Calculated properties

Formula, Space group, System, Functional, Density of states within about 0.4 eV of the Fermi level [states/eV per atom]
Hf2Zn3In, Fmmm, "neutral Zn monovacancy (next to 6 Hf, 3 In and 2 Zn), 36-atom cell", vdW-DF3-opt2, 0.546